DFT results

monoclinic Rb₃CaMgSbO₆ (space group C2, No. 5) by HSE06 hybrid DFT => calculated band gap 4.50 eV
Ca2PH (space group Fd-3m) by DFT (PBE) => energy of formation -0.80 eV per atom
tetragonal Mn₂Rh₂Al (space group I4/mmm, No. 139) by r2SCAN meta-GGA => density 8.27 g/cm³, energy above competing phases 24 meV/atom, cohesive energy 4.88 eV/atom, states at Fermi level 0.27 per eV per atom
double perovskite La₂FeCrO₆ (space group R3̄, No. 148) by r²SCAN+U => energy of formation -3.01 eV per atom